Relaxed structures from a DFT study of Ni on Ga's site at the P core of the Lomer edge dislocation in GaP (F-43m)

They can include metastable forms and reference structures, such as a clean host or a free molecule. Learned potentials proposed many of the starting structures, and made any amorphous part.

The defect in the dipole's cell (Ga279NiP280, charge +1), relaxed in r2SCAN:
560
Lattice="19.1433 -19.3605 -1.9294 19.1434 19.3605 1.9258 0 0 15.4207" pbc="T T T"
Ga 19.133 -17.302 -0.003
P 17.315 -15.875 -0.004
P 21.158 -15.924 -0.004
Ga 19.645 -11.778 -0.004
Ga 23.488 -11.814 -0.004
Ga 15.896 -11.68 -0.004
Ga 12.125 -11.522 -0.003
P 25.487 -10.467 -0.004
P 21.585 -10.398 -0.005
P 14.059 -10.276 -0.003
P 17.806 -10.342 -0.004
P 10.201 -10.247 0
Ga 8.285 -6.417 0.002
Ga 12.122 -6.418 -0.002
Ga 15.871 -6.314 -0.004
Ga 19.597 -6.229 -0.003
Ga 23.454 -6.217 -0.004
Ga 27.381 -6.138 -0.006
Ga 31.32 -6.138 -0.005
P 10.205 -5.171 0
P 6.458 -5.018 0.003
P 13.952 -5.02 -0.003
P 17.659 -4.847 -0.002
P 21.472 -4.834 -0.002
P 25.358 -4.781 -0.004
P 33.344 -4.782 -0.006
P 29.351 -4.669 -0.006
Ga 8.988 -1.2 0.002
Ga 11.426 -1.2 0
Ga 5.313 -0.788 0.001
Ga 15.107 -0.79 0
Ga 1.46 -0.714 0.001
Ga 18.967 -0.714 0.003
Ga 22.864 -0.667 0.007
Ga 35.868 -0.674 -0.003
Ga 26.839 -0.581 -0.013
Ga 31.932 -0.596 -0.009
Ni 27.566 2.454 1.842
P 18.772 -18.65 1.925
Ga 21.381 -14.557 1.923
Ga 17.559 -14.516 1.921
P 23.396 -13.212 1.923
P 19.523 -13.147 1.922
P 15.809 -13.005 1.921
Ga 10.203 -8.961 1.929
Ga 14.059 -8.982 1.923
Ga 17.818 -9.002 1.923
Ga 21.596 -9.007 1.923
Ga 25.483 -9.035 1.923
P 8.267 -7.703 1.93
P 12.14 -7.705 1.926
P 15.935 -7.632 1.923
P 19.686 -7.598 1.924
P 23.528 -7.622 1.923
P 27.416 -7.575 1.923
Ga 10.204 -3.897 1.928
Ga 6.562 -3.711 1.931
Ga 13.85 -3.712 1.924
Ga 17.476 -3.489 1.925
Ga 21.298 -3.458 1.925
Ga 25.238 -3.379 1.923
Ga 33.473 -3.385 1.923
Ga 29.345 -3.235 1.921
P 8.456 -2.438 1.928
P 11.955 -2.441 1.927
P 4.908 -2.125 1.928
P 15.507 -2.129 1.926
P 19.294 -2.07 1.927
P 23.157 -2.04 1.928
P 35.55 -2.039 1.922
P 27.162 -1.938 1.924
P 31.548 -1.944 1.919
Ga 7.857 1.829 1.927
Ga 12.567 1.826 1.927
Ga 3.868 2.014 1.927
Ga 16.57 2.011 1.927
Ga 20.479 2.057 1.928
Ga 24.362 2.123 1.937
Ga 34.46 2.118 1.922
Ga 30.892 2.55 1.911
P 10.211 2.978 1.926
P 5.982 3.323 1.926
P 14.446 3.319 1.928
P 18.432 3.434 1.928
P 22.315 3.495 1.93
P 32.85 3.765 1.922
P 29.086 3.982 1.904
Ga 8.266 7.408 1.925
Ga 12.146 7.407 1.926
Ga 16.066 7.545 1.927
Ga 19.904 7.585 1.929
Ga 23.642 7.701 1.931
Ga 27.403 7.866 1.928
P 10.206 8.871 1.925
P 14.067 8.893 1.926
P 17.965 8.963 1.928
P 21.733 9.033 1.929
P 25.472 9.111 1.929
Ga 16.104 13.143 1.926
Ga 19.957 13.137 1.928
Ga 23.677 13.056 1.929
P 18.083 14.53 1.926
P 21.892 14.522 1.928
P 25.941 3.868 1.981
P 28.195 1.358 3.726
Ga 19.645 -11.779 3.849
Ga 15.894 -11.682 3.848
Ga 12.111 -11.545 3.831
P 21.585 -10.398 3.85
P 14.048 -10.29 3.839
P 17.805 -10.343 3.849
P 29.352 -4.668 3.85
Ga 22.848 -0.67 3.85
Ga 35.855 -0.673 3.848
Ga 26.82 -0.553 3.844
Ga 31.902 -0.585 3.843
P 34.025 0.775 3.85
P 30.424 1.26 3.838
Ga 33.015 5.079 3.844
Ga 29.271 5.305 3.801
P 31.222 6.52 3.82
Ga 19.156 -17.304 3.851
P 17.349 -15.874 3.85
P 21.172 -15.923 3.851
Ga 23.487 -11.814 3.85
P 25.487 -10.467 3.85
P 10.205 -10.246 3.859
Ga 8.286 -6.417 3.858
Ga 12.123 -6.419 3.854
Ga 15.871 -6.314 3.85
Ga 19.597 -6.229 3.851
Ga 23.454 -6.217 3.851
Ga 27.381 -6.137 3.851
Ga 31.32 -6.137 3.851
P 10.205 -5.171 3.855
P 6.458 -5.019 3.859
P 13.952 -5.021 3.852
P 17.659 -4.848 3.852
P 21.472 -4.834 3.852
P 25.359 -4.78 3.85
P 33.344 -4.782 3.851
Ga 8.987 -1.199 3.855
Ga 11.425 -1.199 3.852
Ga 5.311 -0.787 3.855
Ga 15.104 -0.79 3.852
Ga 1.455 -0.713 3.854
Ga 18.961 -0.715 3.851
P 7.422 0.508 3.854
P 12.995 0.504 3.855
P 3.507 0.667 3.854
P 16.909 0.664 3.856
P 20.79 0.709 3.858
P 24.679 0.773 3.867
Ga 10.207 4.448 3.853
Ga 6.147 4.709 3.853
Ga 14.267 4.705 3.853
Ga 18.174 4.8 3.853
Ga 21.992 4.847 3.857
Ga 25.635 5.145 3.894
P 8.244 5.961 3.853
P 12.169 5.96 3.853
P 16.159 6.146 3.854
P 20.027 6.215 3.854
P 23.701 6.398 3.871
P 27.406 6.607 3.87
Ga 10.206 10.317 3.853
Ga 14.072 10.325 3.853
Ga 17.956 10.354 3.856
Ga 21.728 10.369 3.86
Ga 25.48 10.396 3.859
P 16.025 11.739 3.854
P 23.607 11.744 3.858
P 12.14 11.785 3.852
P 19.861 11.77 3.856
Ga 18.264 15.904 3.854
Ga 22.081 15.877 3.855
P 20.264 17.296 3.853
Ga 27.692 2.551 5.715
Ga 30.975 2.561 5.75
P 18.777 -18.649 5.779
Ga 21.388 -14.556 5.779
Ga 17.573 -14.514 5.778
P 23.401 -13.211 5.778
P 19.532 -13.144 5.778
P 15.822 -13.004 5.776
Ga 10.207 -8.962 5.788
Ga 14.055 -8.991 5.77
Ga 17.818 -9.003 5.777
Ga 21.596 -9.008 5.778
Ga 25.483 -9.035 5.778
P 8.27 -7.705 5.786
P 12.142 -7.706 5.782
P 15.932 -7.638 5.774
P 19.686 -7.599 5.778
P 23.528 -7.622 5.778
P 27.416 -7.575 5.778
Ga 10.204 -3.897 5.782
Ga 6.561 -3.71 5.786
Ga 13.85 -3.711 5.778
Ga 17.474 -3.49 5.779
Ga 21.296 -3.456 5.779
Ga 25.235 -3.374 5.772
Ga 33.472 -3.381 5.777
Ga 29.352 -3.233 5.777
P 8.456 -2.438 5.781
P 11.955 -2.44 5.78
P 4.907 -2.124 5.783
P 15.506 -2.127 5.78
P 19.292 -2.068 5.78
P 23.154 -2.035 5.778
P 35.548 -2.036 5.777
P 27.166 -1.927 5.771
P 31.544 -1.938 5.774
Ga 7.859 1.83 5.781
Ga 12.553 1.827 5.782
Ga 3.877 2.013 5.782
Ga 16.534 2.011 5.783
Ga 20.396 2.055 5.785
Ga 24.182 2.118 5.784
Ga 34.51 2.11 5.775
P 10.206 2.979 5.781
P 5.986 3.323 5.781
P 14.425 3.32 5.783
P 18.38 3.436 5.783
P 22.198 3.489 5.785
P 25.759 3.775 5.785
P 32.922 3.758 5.77
P 29.329 4.114 5.765
Ga 8.266 7.408 5.78
Ga 12.145 7.407 5.78
Ga 16.065 7.544 5.782
Ga 19.905 7.583 5.784
Ga 23.639 7.706 5.802
Ga 27.409 7.873 5.8
P 10.206 8.871 5.78
P 14.067 8.892 5.781
P 17.965 8.962 5.782
P 21.73 9.035 5.791
P 25.474 9.11 5.79
Ga 16.104 13.143 5.782
Ga 19.956 13.137 5.785
Ga 23.677 13.056 5.787
P 18.083 14.53 5.782
P 21.892 14.522 5.784
Ga 19.161 -17.304 7.707
P 17.356 -15.873 7.706
P 21.176 -15.923 7.707
Ga 19.65 -11.777 7.706
Ga 23.49 -11.814 7.706
Ga 15.901 -11.68 7.704
Ga 12.136 -11.52 7.707
P 25.489 -10.467 7.706
P 21.588 -10.397 7.706
P 10.203 -10.257 7.711
P 14.067 -10.272 7.707
P 17.811 -10.342 7.705
Ga 8.288 -6.416 7.712
Ga 12.126 -6.418 7.709
Ga 15.868 -6.322 7.705
Ga 19.596 -6.23 7.706
Ga 23.453 -6.215 7.704
Ga 27.38 -6.137 7.705
Ga 31.32 -6.138 7.705
P 10.207 -5.171 7.71
P 6.459 -5.017 7.713
P 13.954 -5.02 7.707
P 17.655 -4.852 7.706
P 21.471 -4.833 7.707
P 25.359 -4.776 7.701
P 33.342 -4.78 7.705
P 29.35 -4.668 7.704
Ga 8.985 -1.202 7.71
Ga 11.425 -1.203 7.707
Ga 5.313 -0.788 7.71
Ga 15.1 -0.791 7.708
Ga 1.458 -0.714 7.71
Ga 18.953 -0.719 7.709
Ga 22.84 -0.675 7.708
Ga 35.86 -0.674 7.705
Ga 26.791 -0.583 7.702
Ga 31.908 -0.582 7.7
P 7.424 0.508 7.709
P 12.99 0.504 7.71
P 3.51 0.667 7.709
P 16.902 0.664 7.71
P 20.776 0.708 7.711
P 24.663 0.782 7.71
P 34.034 0.78 7.704
P 28.22 1.295 7.682
P 30.458 1.289 7.691
Ga 10.206 4.448 7.709
Ga 6.149 4.709 7.708
Ga 14.261 4.706 7.71
Ga 18.164 4.803 7.711
Ga 21.976 4.848 7.713
Ga 25.657 5.087 7.717
Ga 33.028 5.079 7.698
Ga 29.338 5.353 7.697
P 8.245 5.961 7.708
P 12.166 5.961 7.709
P 16.152 6.148 7.71
P 20.017 6.218 7.712
P 23.721 6.364 7.716
P 27.413 6.571 7.712
P 31.269 6.56 7.702
Ga 10.206 10.317 7.708
Ga 14.072 10.325 7.709
Ga 17.956 10.353 7.711
Ga 21.727 10.369 7.72
Ga 25.482 10.397 7.718
P 16.025 11.738 7.709
P 23.607 11.743 7.715
P 12.14 11.785 7.707
P 19.861 11.77 7.714
Ga 18.262 15.906 7.708
Ga 22.079 15.879 7.71
P 20.263 17.297 7.708
P 18.779 -18.649 9.635
Ga 21.39 -14.556 9.634
Ga 17.575 -14.514 9.634
P 23.402 -13.21 9.634
P 19.534 -13.144 9.633
P 15.827 -13.002 9.633
Ga 10.207 -8.963 9.634
Ga 14.057 -8.989 9.641
Ga 17.819 -9.003 9.634
Ga 21.596 -9.006 9.633
Ga 25.483 -9.035 9.634
P 8.27 -7.705 9.639
P 12.142 -7.706 9.636
P 15.933 -7.636 9.638
P 19.686 -7.597 9.635
P 23.529 -7.62 9.633
P 27.416 -7.575 9.633
Ga 10.204 -3.898 9.637
Ga 6.561 -3.71 9.641
Ga 13.85 -3.712 9.635
Ga 17.472 -3.492 9.634
Ga 21.292 -3.458 9.636
Ga 25.228 -3.381 9.632
Ga 33.472 -3.38 9.632
Ga 29.351 -3.237 9.631
P 8.457 -2.438 9.637
P 11.954 -2.441 9.636
P 4.908 -2.124 9.638
P 15.505 -2.128 9.636
P 19.288 -2.071 9.636
P 23.15 -2.037 9.637
P 35.549 -2.036 9.633
P 27.156 -1.937 9.63
P 31.544 -1.935 9.63
Ga 7.86 1.829 9.637
Ga 12.551 1.826 9.637
Ga 3.879 2.013 9.637
Ga 16.532 2.01 9.638
Ga 20.393 2.054 9.639
Ga 24.178 2.111 9.64
Ga 34.518 2.112 9.631
Ga 27.693 2.564 9.628
Ga 30.99 2.564 9.624
P 10.206 2.979 9.637
P 5.989 3.323 9.636
P 14.423 3.32 9.638
P 18.377 3.436 9.639
P 22.196 3.488 9.64
P 25.756 3.769 9.648
P 32.933 3.763 9.63
P 29.341 4.112 9.629
Ga 8.267 7.408 9.636
Ga 12.145 7.408 9.637
Ga 16.064 7.545 9.638
Ga 19.903 7.584 9.64
Ga 23.649 7.684 9.645
Ga 27.408 7.849 9.639
P 10.206 8.871 9.636
P 14.066 8.893 9.637
P 17.964 8.963 9.639
P 21.739 9.023 9.643
P 25.478 9.099 9.64
Ga 16.103 13.144 9.636
Ga 19.955 13.139 9.64
Ga 23.676 13.06 9.64
P 18.081 14.532 9.637
P 21.891 14.524 9.638
Ga 19.162 -17.304 11.562
P 17.356 -15.873 11.561
P 21.176 -15.923 11.562
Ga 19.646 -11.778 11.562
Ga 23.488 -11.814 11.562
Ga 15.896 -11.682 11.563
Ga 12.114 -11.542 11.579
P 25.488 -10.467 11.561
P 21.586 -10.397 11.561
P 14.051 -10.288 11.573
P 17.806 -10.343 11.562
P 10.204 -10.248 11.564
Ga 8.286 -6.417 11.566
Ga 12.123 -6.418 11.564
Ga 15.872 -6.313 11.562
Ga 19.597 -6.228 11.563
Ga 23.452 -6.217 11.561
Ga 27.38 -6.138 11.56
Ga 31.322 -6.139 11.56
P 10.205 -5.171 11.565
P 6.459 -5.018 11.568
P 13.952 -5.02 11.563
P 17.659 -4.846 11.564
P 21.472 -4.831 11.565
P 25.357 -4.78 11.56
P 33.344 -4.782 11.558
P 29.352 -4.671 11.558
Ga 8.985 -1.203 11.567
Ga 11.426 -1.204 11.565
Ga 5.314 -0.788 11.566
Ga 15.101 -0.791 11.564
Ga 1.459 -0.714 11.566
Ga 18.955 -0.72 11.565
Ga 22.842 -0.675 11.567
Ga 35.862 -0.675 11.561
Ga 26.793 -0.587 11.559
Ga 31.912 -0.584 11.56
P 7.424 0.507 11.565
P 12.99 0.504 11.565
P 3.511 0.667 11.565
P 16.903 0.664 11.565
P 20.778 0.708 11.565
P 24.666 0.781 11.569
P 34.037 0.78 11.559
P 28.225 1.29 11.568
P 30.463 1.286 11.557
Ga 10.207 4.448 11.565
Ga 6.15 4.709 11.564
Ga 14.262 4.706 11.566
Ga 18.166 4.802 11.567
Ga 21.979 4.846 11.569
Ga 25.664 5.08 11.586
Ga 33.034 5.083 11.558
Ga 29.34 5.349 11.563
P 8.246 5.961 11.564
P 12.167 5.96 11.565
P 16.153 6.148 11.566
P 20.02 6.216 11.568
P 23.727 6.359 11.573
P 27.416 6.568 11.566
P 31.271 6.559 11.562
Ga 10.206 10.316 11.563
Ga 14.073 10.324 11.564
Ga 17.957 10.353 11.566
Ga 21.73 10.366 11.567
Ga 25.482 10.397 11.562
P 16.026 11.738 11.564
P 23.608 11.743 11.566
P 12.14 11.784 11.562
P 19.863 11.768 11.566
Ga 18.263 15.906 11.564
Ga 22.08 15.879 11.565
P 20.264 17.297 11.564
P 18.779 -18.65 13.489
Ga 21.383 -14.557 13.49
Ga 17.562 -14.516 13.49
P 23.397 -13.212 13.489
P 19.525 -13.146 13.49
P 15.812 -13.004 13.491
Ga 10.202 -8.961 13.493
Ga 14.059 -8.982 13.49
Ga 17.818 -9.002 13.489
Ga 21.596 -9.007 13.489
Ga 25.483 -9.035 13.489
P 8.267 -7.703 13.494
P 12.14 -7.705 13.492
P 15.935 -7.632 13.489
P 19.686 -7.598 13.49
P 23.528 -7.622 13.489
P 27.416 -7.576 13.488
Ga 10.204 -3.897 13.493
Ga 6.561 -3.71 13.496
Ga 13.851 -3.711 13.49
Ga 17.476 -3.487 13.492
Ga 21.298 -3.454 13.494
Ga 25.233 -3.382 13.489
Ga 33.476 -3.385 13.486
Ga 29.354 -3.24 13.485
P 8.457 -2.438 13.495
P 11.954 -2.44 13.494
P 4.908 -2.125 13.494
P 15.507 -2.127 13.492
P 19.294 -2.067 13.495
P 23.158 -2.034 13.496
P 35.551 -2.037 13.489
P 27.166 -1.945 13.481
P 31.55 -1.943 13.483
Ga 7.861 1.829 13.493
Ga 12.555 1.826 13.493
Ga 3.88 2.013 13.492
Ga 16.538 2.01 13.493
Ga 20.402 2.054 13.493
Ga 24.194 2.114 13.5
Ga 34.52 2.11 13.487
Ga 27.71 2.535 13.542
Ga 30.997 2.565 13.488
P 10.208 2.979 13.493
P 5.989 3.323 13.491
P 14.427 3.32 13.494
P 18.385 3.435 13.495
P 22.206 3.486 13.497
P 25.777 3.765 13.522
P 32.937 3.764 13.486
P 29.339 4.106 13.493
Ga 8.267 7.408 13.492
Ga 12.146 7.407 13.493
Ga 16.067 7.544 13.494
Ga 19.907 7.582 13.496
Ga 23.649 7.693 13.491
Ga 27.408 7.868 13.478
P 10.207 8.871 13.491
P 14.068 8.892 13.492
P 17.967 8.962 13.495
P 21.738 9.027 13.495
P 25.475 9.109 13.489
Ga 16.105 13.143 13.49
Ga 19.957 13.137 13.493
Ga 23.677 13.057 13.494
P 18.083 14.531 13.491
P 21.892 14.523 13.493
P 7.424 0.508 15.42
P 12.996 0.504 15.42
P 3.511 0.667 15.42
P 16.913 0.664 15.42
P 20.799 0.708 15.419
P 24.704 0.774 15.42
P 34.041 0.774 15.413
P 30.483 1.255 15.395
Ga 10.208 4.448 15.421
Ga 6.148 4.709 15.419
Ga 14.268 4.705 15.422
Ga 18.177 4.8 15.424
Ga 21.996 4.846 15.425
Ga 25.661 5.112 15.437
Ga 33.019 5.077 15.419
Ga 29.284 5.316 15.443
P 8.245 5.961 15.419
P 12.171 5.959 15.42
P 16.161 6.146 15.422
P 20.03 6.214 15.425
P 23.721 6.379 15.424
P 31.232 6.526 15.441
P 27.408 6.602 15.41
Ga 10.206 10.317 15.418
Ga 14.072 10.325 15.419
Ga 17.957 10.354 15.421
Ga 21.728 10.369 15.421
Ga 25.481 10.396 15.419
P 16.026 11.739 15.419
P 23.607 11.744 15.421
P 12.14 11.785 15.418
P 19.862 11.769 15.42
Ga 18.265 15.905 15.419
Ga 22.081 15.878 15.421
P 20.265 17.297 15.419
P 28.272 1.287 15.491
